- monoclinic CuNCO (Cm), uniaxial strain ∥ [010]: +3.6%, transverse dimensions constant: WC (remark: doubtful) direction-averaged hole mass mh (harmonic mean) 4.022 m_0
- HfO2 (Pmn21), +2.25% shear strain between [100] and [010]: DFT-LDA (remark: doubtful) direction-averaged hole mass mh (harmonic mean) 3.327 m_0
- LiZrIrSi (F-43m): r²SCAN direction-averaged hole mass mh (harmonic mean) 0.652 m_0
- tetragonal Ag₂MnSiSe₄ (I4̄): mBEEF (remark: doubtful) direction-averaged hole mass mh (harmonic mean) 1.400 m_0
- CsAlSe2 (C2/c): GGA-PBEsol direction-averaged hole mass mh (harmonic mean) 1.338 m_0, Voigt–Reuss–Hill shear modulus 7.45 GPa, modulus of elasticity (Hill average) 19.12 GPa, Poisson's ratio (Voigt–Reuss–Hill average) 0.283, longitudinal wave speed cL in a polycrystal 2.490 km s⁻¹
- hexagonal yttrium fluorosulfide: GGA-PBEsol direction-averaged hole mass mh (harmonic mean) 0.586 m_0
- triclinic C₁₆H₄Br₄N₄ (P1̄): vdW-DF2 (remark: doubtful) direction-averaged hole mass mh (harmonic mean) 1.107 m_0
- Y3Ta2N5O2 (I4/mmm), on the lattice of La3Ta2N5O2: r²SCAN direction-averaged hole mass mh (harmonic mean) 0.832 m_0
- tetragonal KHBr₂ (I4/mcm): r²SCAN direction-averaged hole mass mh (harmonic mean) 1.068 m_0
- trigonal BaBiSbO₆ (P312), same cell size and shape as BaBiAsO₆: r²SCAN direction-averaged hole mass mh (harmonic mean) 2.719 m_0, Voigt–Reuss–Hill shear modulus 37.17 GPa, modulus of elasticity (Hill average) 101.2 GPa, elastic constant C11 219.3 GPa, elastic constant C12 138.5 GPa
- monoclinic Te₂SbAsCl₂ (Cm): r2SCAN+D3(BJ) direction-averaged hole mass mh (harmonic mean) 0.717 m_0, Voigt–Reuss–Hill shear modulus 14.59 GPa, modulus of elasticity (Hill average) 36.31 GPa, Poisson's ratio (Voigt–Reuss–Hill average) 0.244
- PbTi2SiO6 (Fm-3m), at 8 GPa: r²SCAN direction-averaged hole mass mh (harmonic mean) 0.397 m_0
- XeC2O4F2 (C2/m): rVV10 (remark: doubtful) direction-averaged hole mass mh (harmonic mean) 4.949 m_0
- monoclinic InAl₇P₂As₆ (Pm): LAK direction-averaged hole mass mh (harmonic mean) 0.307 m_0
- monoclinic Al₃GaSe₆ (Cm), +3% isotropic strain within the (001) plane: GGA-PBEsol direction-averaged hole mass mh (harmonic mean) 0.518 m_0, strain energy per atom 7.997 meV atom⁻¹, mean in-plane stress σ∥ (positive = tensile) 1.625 GPa
- perovskite rubidium calcium hydride, (001) in-plane biaxial strain of +2.4%, no out-of-plane cell relaxation: TPSS (remark: doubtful) direction-averaged hole mass mh (harmonic mean) 2.064 m_0